{"formula": "reaction Mo(CH3C(CH2)(CH3)N)((CH3)3CN)(N(CH3)2)2* → Mo((CH3)3CN)(N(CH3)2)2* + CH3C(CH2)(CH3)N* on Mo/Si-terminated tetragonal MoSi2(110)", "xc": "harmonic transition-state theory on r²SCAN+rVV10//rev-vdW-DF2", "remark": "the same calculation in rev-vdW-DF2 missed its lab check on barriers; the barrier may be too low, as DFT didn't follow the whole path", "decadic logarithm of the forward rate coefficient in s⁻¹ at 200 °C": 7.3, "decadic logarithm of the forward rate coefficient in s⁻¹ at 300 °C": 8.4, "decadic logarithm of the forward rate coefficient in s⁻¹ at 400 °C": 9.1, "log10 of the backward rate constant in site⁻¹ s⁻¹ at 300 °C and unit coverages": -4.8}
{"formula": "Fe_4 on a bare (110)-oriented rutile TiO₂ substrate", "case": "adsorbed without reacting with the surface", "xc": "r²SCAN+rVV10", "remark": "this method missed its lab check; depends on the slab's thickness", "flat-lying to heaped or upright conversion energy [eV]": 0.40}
{"formula": "tetragonal (P4mm) BaTiO₃(001) sandwiched between short-circuited Pt(001) electrodes", "case": "film of 17 cation planes ending in BaO, fcc Pt taking the film's in-plane lattice, abrupt single-domain model, one complete Sr layer replacing the outermost cations at the top interface, top interface at the tail of P", "xc": "RPBE on r²SCAN+rVV10 geometries", "remark": "not checked against measurements", "Δ(E_CBM − EF) at the top interface relative to the stoichiometric termination [eV]": 0.27}
{"formula": "TaN", "sg": "No. 187", "case": "lithium diffusion via vacancies, substituting for Ta, as a complex with a vacant Ta site", "xc": "PBEsol on r²SCAN geometries", "remark": "the same calculation in r2SCAN missed its lab check; a structure wasn't relaxed in its final electronic state", "activation energy for diffusion with a frozen-in vacancy concentration [eV]": 2.22}
{"formula": "an extra Sn atom in amorphous Ta36Si14N50", "case": "relaxed from the largest voids, mean over sites", "xc": "r²SCAN", "remark": "this method missed its lab check; a learned potential made the glass; other atoms move most in some hops; the glass settled further at some sites; an estimate, as the glass settled further at some sites; single hops understate the barrier to diffusion", "solution energy at the saddle point of the lowest-barrier hop, relative to bulk Sn [eV]": 4.44}
{"formula": "stibnite Sb₂S₃", "sg": "No. 62", "case": "molybdenum interstitial (Moᵢ)", "xc": "r²SCAN+rVV10 with HSE06 band edges", "remark": "a lower state may be missing; less sure for a partly filled d or f shell; an unsure finite-size correction", "transition level (4+/6+) above Ev [eV]": 0.54, "transition level (4+/6+) below Ec [eV]": 1.29}
{"formula": "Ge (Fd-3m) with Cd on 3.12% of the Ge sites (1.4×10²¹ cm⁻³)", "case": "periodic array of neutral dopants, at the undoped r2SCAN lattice", "xc": "r²SCAN", "remark": "not checked against measurements", "theoretical strain-only band gap change ΔEg on doping [eV]": -0.043}
{"formula": "an O vacancy with added 2 H near the interface of monoclinic HfO2(001) on amorphous SiO2", "case": "5.9 Å into the monoclinic HfO2 from interface 1", "xc": "r²SCAN", "remark": "one site in one model; the passivant doesn't stay bonded at the defect; not checked against measurements", "binding energy (positive if bound) relative to 2 separate atoms of interstitial H 4.7 Å into the monoclinic HfO2 (Fermi level at the VBM of monoclinic HfO2) [eV]": -0.30}
{"formula": "baddeleyite (ZrO₂)", "case": "calcium-for-zirconium substitution paired with a nitrogen-for-oxygen substitution (Ca_Zr–N_O), +2 charge state, spin-1/2, at the O site with 3 Zr neighbors at an average distance of 2.09 Å, near-C1 symmetry", "xc": "HSE06", "total spin-up minus spin-down population of the Ca atoms [electrons]": 0.00, "total spin-up minus spin-down population of the N atoms [electrons]": 0.65, "total spin-up minus spin-down population of the O atoms [electrons]": 0.33, "total spin-up minus spin-down population of the Zr atoms [electrons]": 0.02}
{"formula": "HfN", "sg": "No. 225", "case": "chromium interstitial (Crᵢ)", "xc": "r²SCAN", "remark": "not checked against measurements", "solution energy of Cr relative to bulk Cr [eV]": 8.50}
{"formula": "ferroelectric orthorhombic HfO₂", "case": "aluminum-for-hafnium substitution paired with a silicon-for-hafnium substitution (Al_Hf–Si_Hf), q = 0, S = 1/2, approximately C1 symmetry", "xc": "DD-PBE0 on HSE06 geometries", "remark": "a lower, rearranged state exists; the electron may be partly the host's own", "total spin-up minus spin-down population of the Al atoms [electrons]": -0.01, "total spin-up minus spin-down population of the Hf atoms [electrons]": -0.01, "total spin-up minus spin-down population of the O atoms [electrons]": 1.03, "total spin-up minus spin-down population of the Si atoms [electrons]": 0.00}
{"formula": "water attack on the B-N bond of the boron nitride model cluster B(NH₂)₂-NHB(NH₂)₂, facilitated by H₃PO₄, in aqueous solution", "case": "explicit solvation by 3 further H2O, 1 mol/L etchant, second pathway other than the lowest identified, proceeding associatively", "xc": "PBE0-D3(BJ)/SMD//B3LYP-D4", "remark": "this method missed its lab check", "free energy of activation ΔG_act (25 °C, max. rise from reactants or any prior minimum) [kJ mol⁻¹]": 63.6}